Simulation summary

According to optB88-vdW//rev-vdW-DF2, the reaction HCOOH* → HCO* + OH* on Mo(110) precovered with 2.3 (Cp) per nm² (1.75 nm² cell) (remark: the same calculation in rev-vdW-DF2 missed its lab check on clean surfaces' barriers; any barrier to entering the layer is left out) has an apparent activation energy relative to the gas-phase reactant of -1.57 eV.
At the r2SCAN+rVV10//rev-vdW-DF2 level, the reaction Ru(cymene)(tmm)* → Ru(cyclo[C(CH(CH3)2)CHCHC(CH2)CHCH])(tmm)* + H* on Ru(0001) precovered with 7.5 NH per nm² (1.59 nm² cell, cymene: p-cymene, tmm: trimethylenemethane) (remark: the same calculation in rev-vdW-DF2 missed its lab check on clean surfaces' barriers; the layer has a lower arrangement that the search missed; any barrier to entering the layer is left out) shows an apparent activation energy relative to the gas-phase reactant of -0.76 eV.